At the RPBE ΔSCF on r2SCAN+rVV10 geometries level, a C atom (bonded to H and 2 C, and to Mo of the surface; one of 2 alike) of intact adsorbed CpH on Mo(110) (clean surface) (coverage 0.89 per nm²) (remark: its lab check passed, but had no case like this) shows a core-level C 1s binding energy (from the Fermi level, calibrated to one measured line) of 284.44 eV.

According to r2SCAN-D4/SMD//B3LYP-D4 with no outer waters, the displacement of H2O from neutral [CeF3(H2O)4] by F⁻ in water to give the [CeF4(H2O)3]⁻ anion (remark: the same calculation in ωB97M-V/SMD missed its lab check; the method's mean absolute error on like measurements is 10.1 log units; Ce's f orbital was held fixed, which can move it by several kJ/mol) has a log10 of the binding constant at 25 °C of 11.4.

According to RPBE//r2SCAN+rVV10, the reaction Ga(hfac)2* + F* + Hhfac(g) → Ga(hfac)3* + HF(g) at a top Ga atom (originally bonded to 6 F) on GaF3(01-12) at its sixfold site (2.01 nm² cell) (remark: not checked against measurements; a state may be metastable) has a reaction energy of the ligand's uptake of 0.66 eV.

According to DD-r2SCAN, the C<sub>O</sub>–V<sub>O</sub> pair in baddeleyite-type HfO<sub>2</sub> (on the O site with 4 Hf neighbours at a mean 2.20 Å and the O site with 3 Hf neighbours at a mean 2.08 Å, net spin 0 μB at charge +2 and 1 μB at charge +1, in a metastable form at charge +1) (remark: it has rearranged away from the named sites; one charge is never the lowest (negative U); one vibration describes it poorly; the host also self-traps holes; such values missed their lab check) has an emission width at 0 K (hole capture at charge +1) of 0.49 eV.

At the r2SCAN+rVV10//rev-vdW-DF2 level, hydrogen transfer from adsorbed C<sub>2</sub>H<sub>5</sub> to the Si-terminated HfSi(210) surface (b < c < a setting) to form adsorbed CH<sub>3</sub>CH (remark: the same calculation in rev-vdW-DF2 missed its lab check) shows an activation barrier from the adsorbed reactant of 0.69 eV.

According to LAK on r2SCAN geometries, an In atom (bonded to 5 O at 2.03 to 2.41 Å) in amorphous In-Zn mixed oxide with a molar In-to-Zn ratio of 2:1 (defect-free, quenched sample 5) (remark: such values missed their lab check, which had only other elements; a learned potential made the glass) has a quadrupole coupling C_Q of ¹¹⁵In of -206 MHz.

According to DD-r2SCAN + one-dimensional multiphonon theory with HSE06 coupling, the Al<sub>Si</sub>–H<sub>i</sub> pair in quartz (SiO<sub>2</sub>) (P3<sub>2</sub>21, #154) (net spin 0 μB at charge 0 and 1 μB at charge -1) (remark: one charge is never the lowest (negative U); one vibration describes it poorly; the carrier changes its orbital on the way; from an extrapolated curve; such values missed their lab check badly, and real capture can be far faster) has a direct multiphonon capture cross-section at 300 K (electron capture at charge 0) of 1.6e-22 cm².

According to RPBE//rev-vdW-DF2, the reaction cyclo[CCHCHCHCH]* → CHCHCHCHC* on Al/Cu-terminated θ-CuAl2(101) (remark: not checked against measurements) has a reaction energy (each species adsorbed separately) of 0.95 eV.

At the r2SCAN on HSE06 geometries level, the Fe<sub>Ga</sub>–P<sub>N</sub> pair in α-GaN (charge 0, spin 5/2, about C3v symmetry, nucleus: Ga with 4 N at 1.96 to 1.97 Å, 5.54 Å from the atom with the most spin) (remark: the isotropic part lacks core polarization; in a test radical the isotropic part was over 25% off the all-electron value) shows an isotropic ⁶⁹Ga hyperfine coupling a of -2.89 MHz and an axial ⁶⁹Ga hyperfine coupling b (A∥ = a + 2b) of 0.14 MHz.

According to TASK, missing N atom near the interface of an Al<sub>2</sub>SiO<sub>5</sub> film on GaN(0001) (1.5 Å into the GaN from interface 1, the Ga face, (0001), of GaN against Al2SiO5) (remark: one site in one model; a metastable level in HSE06; the defect moves or rebonds away from this site; the same calculation in HSE06 missed its lab check) has a transition level above valence band of GaN (+1/0) of 2.87 eV.

According to r2SCAN molecular dynamics, the recoil ejection of GeHSiF3 from the surface of (100)-oriented Si<sub>0.5</sub>Ge<sub>0.5</sub> (2×1 reconstruction, starting termination of one H per dimer atom, subsequent HF uptake of 3.3 nm⁻²) (kick along the outward normal to the group GeHSiF3 as a whole, which has 2 Ge-Ge bonds to the surface and whose Ge lies 3.13 Å below the highest atom, 1.22 nm² cell at 0 K) (remark: not checked against measurements) has an outward kinetic energy left to the GeHSiF3 once it has escaped (estimated after a recoil of 6.279 eV) of 0.15 eV.

At the HSE06 on r2SCAN geometries level, a Zn atom (with a share of the trapped electrons; neighbours O at 1.94, 2.02 and 2.20 Å; nearest metal Ga at 2.60 Å; 1.49 Å from the defect) at an O vacancy (charge 0; the missing O was bonded to 1 Ga and 3 Zn; nearest metals Zn at 1.5 Å, Ga at 1.7 Å, Zn at 2.2 Å, Zn at 2.2 Å and Zn at 3.3 Å) in amorphous Ga-Zn mixed oxide with a molar Ga-to-Zn ratio of 1:2 (remark: such values missed their lab check; a learned potential made the glass) shows a quadrupole coupling C_Q of ⁶⁷Zn of 23.0 MHz and a field-gradient asymmetry η of 0.62.

According to transition-state theory on r2SCAN+rVV10 with PBEsol's prefactor, O/Rh(110) (single adatom) (remark: this method missed its lab check on barriers; the slab's magnetism may be an artefact) has a rate per path of hopping in the easiest direction (25 °C) of 5000 s⁻¹, a rate per path of hopping in the easiest direction (100 °C) of 350000 s⁻¹, a rate per path of hopping in the easiest direction (250 °C) of 4.6e+07 s⁻¹ and a rate per path of hopping in the easiest direction (400 °C) of 6.9e+08 s⁻¹.

At the DFT (r2SCAN) level, an O atom (bonded to 2 Ga and 1 Zn; to 2 Ga and 2 Zn without the defect; 3.34 Å from the defect) at an O vacancy with one H 2.2 Å away (charge -1; as H on metal; the missing O was bonded to 1 In and 3 Zn; the metals nearest to the vacant site are Zn at 1.5 Å, In at 1.9 Å, Zn at 2.4 Å, Zn at 2.5 Å and Zn at 3.7 Å) in amorphous In-Ga-Zn oxide (In:Ga:Zn = 2:1:2) (remark: not checked against measurements; a learned potential made the glass; metals trap two of the electrons, and in HSE06 such forms are almost never as stable as charge +1; without the cell's charged background, about 0.2 eV higher per unit of positive charge; with the core hole its sign may differ) shows an initial-state O 1s binding-energy shift (relative to its element's mean in the defect-free film) of -0.38 eV and an initial-state O 1s binding-energy shift (relative to the same atom without the defect) of 0.02 eV.

According to r2SCAN+rVV10, a surface O atom (bonded to Si, and to Al of the adsorbate; accepting 2 H bonds from N; 0.1 Å below the adsorbate-free surface's top heavy atom) beside intact adsorbed AlCl3 on (0001) surface of β-Si<sub>3</sub>N<sub>4</sub> with OH and NH coverages of 6.0 and 6.0 nm⁻² (coverage 0.67 per nm²) (remark: the surface is metastable, as it has a lower form; a bond of the surface opens) has a bond length O-Si of 1.61 Å, a bond length O-Al (to the adsorbate) of 1.75 Å and a shortest hydrogen-bond length from H to its acceptor (accepted from N) of 1.77 Å.

At the B3LYP-D4/C-PCM level, the second intermediate in the aqueous cleavage of the Si-O bond of Si(OH)2-O in the ring Si(OH)2O(SiH2O)3 (a cluster model of SiO2) by HF (3 further explicit waters, etchant at 1 mol/L, associative path; at this point: adduct) shows a Si-O distance (bond to the leaving group) of 1.686 Å and an angle between the new bond and the bond to the leaving group of 89 degrees.

At the DFT (r2SCAN) level, Mg<sub>Ti</sub> in anatase TiO<sub>2</sub> (I4<sub>1</sub>/amd, #141) (net spin 2 μB at charge +2 and 1 μB at charge +1) (remark: the same atoms are lower as another defect; one charge would lose its carrier to a band; from an extrapolated curve; such values missed their lab check) shows a relaxation energy (charge +2, from the geometry of charge +1) of 0.81 eV and a Huang Rhys factor (charge +2, from the geometry of charge +1) of 20.

According to harmonic transition-state theory on rev-vdW-DF2, surface Al(C<sub>2</sub>H<sub>5</sub>)<sub>3</sub> splitting into Al(C<sub>2</sub>H<sub>5</sub>)<sub>2</sub> and C<sub>2</sub>H<sub>5</sub>, all adsorbed, on Al/Sc-terminated Al<sub>3</sub>Sc(111) precovered with 6.9 Cl per nm² (1.16 nm² cell) (remark: this method missed its lab check on clean surfaces' barriers; the layer rearranges into a higher form than its reference, and a lower one may exist; any barrier to entering the layer is left out; may be too fast, as any rise to the separated fragments isn't counted) has a log10 of the reaction probability per collision from the gas (300 °C, if the layer doesn't block it) of -4.9.

At the HSE06 ΔSCF on r2SCAN geometries level, the Ga<sub>Ge</sub>–S<sub>Ge</sub> pair in diamond-cubic Ge (at the measured lattice, charge +1, atom: Ge with 3 Ge at 2.45 to 2.47 Å and 1 S at 2.49 Å, 2.5 Å from the defect) (remark: such values missed their lab check; one k-point can split like atoms by about 0.3 eV) shows a core-level Ge 2p binding-energy shift (relative to the perfect crystal) of 0.94 eV.

At the optB88-vdW//rev-vdW-DF2 level, the dissociation step CH<sub>3</sub>C(CH<sub>2</sub>)N(a) → CH<sub>3</sub>CN(a) + CH<sub>2</sub>(a) on the Si-terminated CoSi<sub>2</sub>(111) slab with extra Si preadsorbed at an areal density of 16.1 nm⁻² (1.12 nm² cell) (remark: the same calculation in rev-vdW-DF2 missed its lab check on clean surfaces' barriers) shows an activation barrier from the adsorbed reactant of 1.87 eV, a reverse activation barrier from the separately adsorbed products of 0.50 eV and an energy of the transition state less that on the clean surface, both relative to the gas of 0.51 eV.

At the PBEsol ΔSCF on HSE06 geometries level, an In atom (bonded to 4 O at 2.10 to 2.12 Å and 1 N at 2.13 Å; bonded to the added N; 0.1 Å into the amorphous InGaZnO4 from the interface) at an O vacancy with added N (charge -1; 1.7 Å into the amorphous SiO2 from the interface) in a stack of a-SiO<sub>2</sub> on a-InGaZnO<sub>4</sub> (model 2) (remark: atoms' shifts narrowly missed their lab check; one small model of the interface) shows a core-level In 3d binding-energy shift (relative to the same atom without the defect) of -0.33 eV, an initial-state part of the In 3d shift (relative to the same atom without the defect) of -0.26 eV and a final-state (screening) part of the In 3d shift (relative to the same atom without the defect) of -0.07 eV.

According to DFT (PBEsol), the band of the O-H stretch of hydrogen-bonded OH bonded to two Al and Hf (2 modes per cell) at the reacting site before the step O-H* + O-Hf(OH)3* → (O)2Hf(OH)2* + H2O (earlier: HfCl4 binds at O-H and loses Cl as HCl, then H2O replaces the grafted group's Cl with OH, releasing HCl (three times)) on hydroxylated α-Al2O3(0001), with 15.3 bridging OH per nm² (1.4 nm² cell) (remark: not checked against measurements) has an infrared intensity (per cell, field normal to the surface) of 8.7 km/mol.

According to RPBE//r2SCAN+rVV10, the reaction O(g) → O(surface) on initially bare Ir(100), after adsorbing 0.9 O per nm² (1.18 nm² cell) (remark: r2SCAN+rVV10 missed its lab check) has a mean reaction energy (from zero up to this coverage) of -4.53 eV.

At the HSE06 on r2SCAN geometries level, a Zn atom (bonded to 4 O; 3.85 Å from the defect) at an O vacancy holding two H (charge +2; as one H on metal and a hydroxyl; the missing O was bonded to 2 Ga and 1 Zn; nearest metals Ga at 1.9 Å, Ga at 1.9 Å, Ga at 3.5 Å, Zn at 3.8 Å and Ga at 3.8 Å) in amorphous Ga-Zn oxide (Ga:Zn = 1:1) (remark: such values missed their lab check; a learned potential made the glass; includes a lasting rearrangement of the glass) shows a quadrupole coupling C_Q of ⁶⁷Zn of 25.6 MHz.

According to RPBE//rev-vdW-DF2, the reaction Hf(N(CH3)2)2CpN* + H* → Hf(N(CH3)2)CpN* + HN(CH3)2* on Hf/N-terminated HfN(100) (remark: a much lower path may exist) has an activation barrier from the separately adsorbed reactants of 2.01 eV.

According to a mean-field microkinetic model on optB88-vdW//rev-vdW-DF2 (worse than guessing on published processes), thermal ALD of Cu on Cu(111) from Cu(P(CH3)3)Cp, then O3, then H2 (doses: 10 Pa for 2 s then 100 Pa for 10 s then 100 Pa for 10 s, with 5 s purges) (remark: this model missed its lab check; the precursor already loosens a ligand as it lands; the model has no sink for the precursor's carbon, so any that stays limits growth; no sign that the precursor is stable; saturation is unsure, as dense layers rebuild the surface) has a highest temperature of the ALD window (scanned from 50 to 400 °C) of 400 °C.

At the binary-encounter-Bethe (BEB) theory on Hartree-Fock orbitals with an ωB97M-V threshold level, gaseous MoCl5(OMe2) (name: pentachloro(dimethyl ether)molybdenum) (remark: not checked against measurements; its ionization threshold is unsure) shows an electron-impact ionization rate coefficient (Maxwellian electrons, kT = 2 eV) of 3.8e-16 m³/s and an electron-impact ionization rate coefficient (Maxwellian electrons, kT = 3 eV) of 3.8e-15 m³/s.

According to r2SCAN-D4/SMD//B3LYP-D4 with no outer waters, the binding of neutral C<sub>3</sub>H<sub>4</sub>O<sub>4</sub> to [Pt(OH)<sub>4</sub>(H<sub>2</sub>O)<sub>2</sub>] in water yielding [Pt(C<sub>3</sub>H<sub>2</sub>O<sub>4</sub>)(OH)<sub>2</sub>(H<sub>2</sub>O)<sub>2</sub>] and 2 H<sub>2</sub>O (ligand, in any protonation state: malonate) (remark: not checked against measurements, and ωB97M-V/SMD's mean absolute error on binding constants is 9.3 log units) has a log10 of the equilibrium constant at 25 °C of 10.6.

At the r2SCAN on r2SCAN+rVV10 geometries level, a C atom (bonded to 3 H and C; one of 2 alike) of intact adsorbed acetone on clean cubic TaN(100) in a distorted geometry (coverage 0.65 per nm²) (remark: the thin slab distorts; the surface is metastable, as it has a lower form) shows a Bader charge of C (ground state) of -0.07 e, a Bader charge of C (with the core hole, counting its charge) of -1.12 e, an adsorbate's gain of Bader electrons with the core hole (which overstates the charge transfer) of 0.43 and a range of the initial-state C 1s shifts over the like atoms (highest less lowest) of 0.08 eV.

At the DFT (r2SCAN) level, interstitial Si (Si<sub>i</sub>) diffusion in Ta<sub>2</sub>AlC (P6<sub>3</sub>/mmc, #194) shows a magnetic moment of Si (at the transition state) of 0 μB, a relaxation volume (at the transition state) of 10.1 Å³, a shortest Si-Al distance (at the transition state) of 2.38 Å and a shortest Si-Ta distance (at the transition state) of 2.58 Å.

At the RPBE level, Ru (Fm-3m, #225) (in tension along [110], other stresses relaxed) (remark: the same calculation in r2SCAN missed its lab check; in r2SCAN an instability sets in before the peak) shows an ideal tensile strength (first peak of the true stress) of 35.1 GPa.

At the optB88-vdW//rev-vdW-DF2 level, the reaction TiO(CH3CH(CH3)O)3* → Ti(CH3CH(CH3)O)3* + O* on N/Ti-terminated TiN(100) (remark: this method puts whole depositions too far uphill) shows a reaction energy (each species adsorbed separately) of 1.89 eV.